Simulation summary

Compound & Space group & Functional & Density of states within about 0.2 eV of the Fermi energy [states/eV per atom] \\
\hline
In2Al2PSb3 & No. 160 & LDA & 0.052 \\